First-principles data

compound; space group; case; functional; result; expt.
Ba4PbTi5O15; P4/mmm; -; PBE; "lattice constant a 4.007 Å; lattice constant c 20.02 Å; density 6.385 g/cm³; mean distance to the nearest neighbour 2.164 Å"; -
TiPt6Si6; P6/mmm; at 10 GPa; PBEsol; "lattice constant a 5.351 Å; lattice constant c 7.606 Å; density 12.21 g/cm³; mean distance to the nearest neighbour 2.456 Å; mean distance from the Ti site to its 2 nearest neighbours 2.589 Å"; -
bcc Cr; -; -; PBEsol; "lattice constant a 2.817 Å; density 7.728 g/cm³; mean distance to the nearest neighbour 2.439 Å"; a = 2.884 Å (bcc, 298 K), density 7.1 g/cm³ (bcc)
YIn2Cu3O6; C2/m; +2.4% uniaxial strain along [001]; PBEsol; "lattice constant a 5.841 Å; lattice constant b 10.07 Å; lattice constant c 6.210 Å; density 5.897 g/cm³; mean distance to the nearest neighbour 1.926 Å; shortest distance from In to its first shell of neighbours 2.195 Å"; -
HfZr2CN2; C2/m; +0.5% biaxial strain in the (001) plane; PBEsol; "lattice constant a 16.88 Å; lattice constant b 3.252 Å; lattice constant c 5.594 Å; density 9.210 g/cm³; mean distance to the nearest neighbour 2.269 Å; shortest distance from Hf to its first shell of neighbours 2.249 Å"; -
TaNbMo2Co8; P3m1; +1% uniaxial strain along [1-100]; PBEsol; "lattice constant a 4.687 Å; lattice constant c 7.590 Å; density 10.85 g/cm³; mean distance to the nearest neighbour 2.431 Å; shortest distance from Mo to its first shell of neighbours 2.666 Å; longest distance from Mo to its first shell of neighbours 2.846 Å"; -
SnGeO2; P4mm; -; rev-vdW-DF2; "lattice constant a 3.724 Å; lattice constant c 4.619 Å; density 5.790 g/cm³; mean distance to the nearest neighbour 2.136 Å"; -
Ca3Cu2O4Cl2; I4/mmm; +2.4% uniaxial strain along [001]; r2SCAN; "lattice constant a 3.828 Å; lattice constant c 22.05 Å; density 3.928 g/cm³; mean distance to the nearest neighbour 2.234 Å; shortest distance from Ca to its first shell of neighbours 2.463 Å; longest distance from Ca to its first shell of neighbours 2.494 Å"; unstrained Ca3Cu2O4Cl2 (I4/mmm): a = 3.861 Å (powder)
GeBiSbTe4; R3m; -; rev-vdW-DF2; "lattice constant a 4.322 Å; lattice constant c 40.12 Å; density 7.014 g/cm³; mean distance to the nearest neighbour 3.021 Å; shortest distance from Ge to its first shell of neighbours 2.905 Å; longest distance from Ge to its first shell of neighbours 3.077 Å"; -
TiMoAl; F-43m; -; r2SCAN; "lattice constant a 6.090 Å; density 5.023 g/cm³; mean distance to the nearest neighbour 2.637 Å"; -
Hg3FeO3F3; P1; -; PBE+U; "lattice constant a 5.767 Å; lattice constant b 5.767 Å; lattice constant c 6.190 Å"; -
MoPtNi; Imm2; +2% uniaxial strain along [001]; PBEsol; "lattice constant a 2.697 Å; lattice constant b 3.708 Å; lattice constant c 8.142 Å; density 14.27 g/cm³; mean distance to the nearest neighbour 2.627 Å; shortest distance from Pt to its first shell of neighbours 2.643 Å"; -
K2AgF4; Cmmm; -; PBE; "lattice constant a 6.331 Å; lattice constant b 11.42 Å; lattice constant c 3.822 Å; density 3.149 g/cm³; mean distance to the nearest neighbour 2.310 Å; shortest distance from Ag to another atom 2.076 Å"; -
CuCoMnO4; Cmcm; -; PBE+U; "lattice constant a 5.610 Å; lattice constant b 8.657 Å; lattice constant c 6.251 Å"; -
K2CuNiF6; P4mm; -; PBE+U; "lattice constant a 4.086 Å; lattice constant c 8.126 Å"; -
AgCrO2; C2/m; +0.75% biaxial strain in the (010) plane; PBEsol; "lattice constant a 5.020 Å; lattice constant b 2.949 Å; lattice constant c 6.480 Å; density 6.849 g/cm³; mean distance to the nearest neighbour 2.010 Å; shortest distance from Cr to its first shell of neighbours 1.974 Å"; unstrained AgCrO2 (R-3m): density 6850 kg/m³